Simulation summary

second activated complex formed as HF acts with H3O⁺ to break the Ga–O bond of Ga(OH)F(H2O)-OGa(OH)2(H2O) (a cluster mimicking Ga2O3) in aqueous solution, 3 further explicit waters, etchant at 1 mol/L, its parts already together, a path on which the metal first binds the new group; at this point: Ga-O breaks and H transfer | ωB97M-V/SMD//B3LYP-D4 | Wiberg bond order between the central Ga and the leaving O 0.18 | q_IAO(central Ga) 1.41 e | q_IAO(leaving O) -0.70 e
first transition state in the aqueous cleavage of the Ga-O bond of Ga(OH)2(H2O)-OGa(OH)2(H2O) (a cluster model of Ga2O3) by acetic acid, 3 further explicit waters, etchant at 1 mol/L, a path on which the metal first binds the new group; at this point: Ga-O forms and H transfer | ωB97M-V/SMD//B3LYP-D4 | Wiberg bond order between the central Ga and the leaving O 0.49 | q_IAO(central Ga) 1.37 e | q_IAO(leaving O) -0.81 e | Wiberg bond index of the forming Ga–O bond 0.11
transition state in the aqueous cleavage of the Ga-O bond of [Ga(OH)3-OSi(OH)3]⁻ (a cluster model of a silicate of Ga) by water, 3 further explicit waters, in pure water, hydrolysis; at this point: Ga-O breaks | ωB97M-V/SMD//B3LYP-D4 | Wiberg bond order between the central Ga and the leaving O 0.15 | q_IAO(central Ga) 1.33 e | q_IAO(leaving O) -1.03 e
the second intermediate in the aqueous cleavage of the Ga-O bond of Ga(OH)2(H2O)-OSi(OH)3 (a cluster model of a silicate of Ga) by HF2⁻, 3 further explicit waters, etchant at 1 mol/L, a path on which the metal first binds the new group; at this point: with the bond whole and a new group other than water on the metal | ωB97M-V/SMD//B3LYP-D4 | Wiberg bond order between the central Ga and the leaving O 0.54 | q_IAO(central Ga) 1.36 e | q_IAO(leaving O) -1.02 e
the transition state in the aqueous cleavage of the Ga-O bond of Ga(OH)2(H2O)-OGa(OH)2(H2O) (a cluster model of Ga2O3) by water, 3 further explicit waters, in pure water, hydrolysis; at this point: Ga-O breaks | ωB97M-V/SMD//B3LYP-D4 | Wiberg bond order between the central Ga and the leaving O 0.16 | q_IAO(central Ga) 1.34 e | q_IAO(leaving O) -0.87 e
first transition state in the aqueous cleavage of the Ga-O bond of Ga(OH)2(H2O)-OIn(OH)2(H2O) (a cluster model of an oxide of In, Ga, Zn or Sn, such as IGZO or ITO) by F⁻, 3 further explicit waters, etchant at 1 mol/L, a path on which the metal first binds the new group; at this point: Ga-F forms | ωB97M-V/SMD//B3LYP-D4 | Wiberg bond order between the central Ga and the leaving O 0.49 | q_IAO(central Ga) 1.32 e | q_IAO(leaving O) -0.86 e | Wiberg bond index of the forming Ga–F bond 0.13
first transition state for Ga–O bond cleavage in Ga(OH)2(H2O)-OGa(OH)2(H2O) (Ga2O3 cluster model) by NH3 in water, 3 further explicit waters, etchant at 1 mol/L, a path on which the metal first binds the new group; at this point: Ga-N forms | ωB97M-V/SMD//B3LYP-D4 | Wiberg bond order between the central Ga and the leaving O 0.49 | q_IAO(central Ga) 1.36 e | q_IAO(leaving O) -0.82 e | Wiberg bond index of the forming Ga–N bond 0.12
first transition state in the aqueous cleavage of the Ga-O bond of Ga(OH)2(H2O)-OGa(OH)2(H2O) (a cluster model of Ga2O3) by NH2OH (by its O), 3 further explicit waters, etchant at 1 mol/L, a path on which the metal first binds the new group; at this point: Ga-O forms and H transfer | ωB97M-V/SMD//B3LYP-D4 | Wiberg bond order between the central Ga and the leaving O 0.65 | q_IAO(central Ga) 1.29 e | q_IAO(leaving O) -1.01 e | Wiberg bond index of the forming Ga–O bond 0.22
first transition state for Ga–O bond cleavage in GaF2(H2O)-OGa(OH)2(H2O) (Ga2O3 cluster model) by HCl in water, 3 further explicit waters, etchant at 1 mol/L, its parts already together, a path on which the metal first binds the new group; at this point: Ga-Cl forms | ωB97M-V/SMD//B3LYP-D4 | Wiberg bond order between the central Ga and the leaving O 0.48 | q_IAO(central Ga) 1.38 e | q_IAO(leaving O) -0.81 e | Wiberg bond index of the forming Ga–Cl bond 0.26
the second intermediate in the aqueous cleavage of the Ga-O bond of Ga(OH)2(H2O)-OGa(OH)2(H2O) (a cluster model of Ga2O3) by H2O2 (keeping its O-O bond), 3 further explicit waters, etchant at 1 mol/L, a path on which the metal first binds the new group; at this point: with the bond whole and a new group other than water on the metal | ωB97M-V/SMD//B3LYP-D4 | Wiberg bond order between the central Ga and the leaving O 0.48 | q_IAO(central Ga) 1.37 e | q_IAO(leaving O) -0.84 e
first intermediate in the aqueous cleavage of the Ga-O bond of Ga(OH)2(H2O)-OIn(OH)2(H2O) (a cluster model of an oxide of In, Ga, Zn or Sn, such as IGZO or ITO) by HF2⁻, 3 further explicit waters, etchant at 1 mol/L, a path on which the metal first binds the new group; at this point: with the bond whole and a new group other than water on the metal | ωB97M-V/SMD//B3LYP-D4 | Wiberg bond order between the central Ga and the leaving O 0.55 | q_IAO(central Ga) 1.43 e | q_IAO(leaving O) -0.86 e | WBI of the newly formed Ga–F bond 0.58
second transition state in the aqueous cleavage of the Ga-O bond of Ga(OH)2(H2O)-OIn(OH)2(H2O) (a cluster model of an oxide of In, Ga, Zn or Sn, such as IGZO or ITO) by HF2⁻, 3 further explicit waters, etchant at 1 mol/L, a path on which the metal first binds the new group; at this point: Ga-F forms | ωB97M-V/SMD//B3LYP-D4 | Wiberg bond order between the central Ga and the leaving O 0.50 | q_IAO(central Ga) 1.36 e | q_IAO(leaving O) -0.86 e | Wiberg bond index of the forming Ga–F bond 0.13